First-principles data

Li4NH (space group I41/a), (110) surface, 8.5 Å film by r²SCAN -> film thickness (nucleus to nucleus) 7.229 Å, smallest interatomic separation 1.855 Å
HInO2 (space group Pmn21), (100) surface, 6.7 Å film by PBE -> film thickness (nucleus to nucleus) 5.460 Å, smallest interatomic separation 1.022 Å
RbLi₂H₃ (space group P-3m1), (11-20) face, slab thickness = 8.3 Å by PBE (remark: doubtful: the cells may differ in a second way, such as a distortion that only some of them made, so their differences needn't come from the stated change) -> film thickness (nucleus to nucleus) 10.47 Å, smallest interatomic separation 1.878 Å
alpha-MgH2 (space group P42/mnm), (001) surface, 6.0 Å film by PBE -> film thickness (nucleus to nucleus) 4.768 Å, smallest interatomic separation 1.835 Å
stishovite (SiO₂), (001) face, slab thickness = 5.4 Å by PBEsol (remark: doubtful) -> film thickness (nucleus to nucleus) 6.064 Å
TaWN₂ (space group P3m1), (11-20) face, slab thickness = 4.5 Å by PBEsol -> film thickness (nucleus to nucleus) 3.323 Å
orthorhombic BaH₂, (100) face, slab thickness = 6.6 Å by r²SCAN -> film thickness (nucleus to nucleus) 5.590 Å, smallest interatomic separation 2.550 Å
NiO (space group Fm-3m), (001) surface, 6.3 Å film by PBE (remark: not the ground state) -> film thickness (nucleus to nucleus) 4.230 Å
Mg₃H₂Cl₄ (space group I4/mmm), (100) face, slab thickness = 3.6 Å by PBEsol -> film thickness (nucleus to nucleus) 3.258 Å, smallest interatomic separation 1.684 Å
tetragonal MoO₂, (001) face, slab thickness = 4.8 Å by PBE -> film thickness (nucleus to nucleus) 2.774 Å
rock-salt RbH, (110) face, slab thickness = 16.8 Å by PBEsol -> film thickness (nucleus to nucleus) 14.49 Å, smallest interatomic separation 2.824 Å
SrCaH4 (space group Pmn21), (100) surface, 5.6 Å film by PBE -> film thickness (nucleus to nucleus) 4.898 Å, smallest interatomic separation 2.123 Å